Crystal & Symmetry & Functional & Density ρ [g/cm3] & Formation energy with respect to competing phases [meV atom⁻¹] & Cohesive energy per atom [eV/atom] & Electronic DOS g(EF) [per eV per atom] \\
\hline
Sc2CoZn & Fm-3m & r2SCAN meta-GGA & 5.19 & 48 & 3.89 & 0.53 \\
Cr5Si & Cmmm & r2SCAN meta-GGA & 6.50 & 44 & 3.75 & 0.78 \\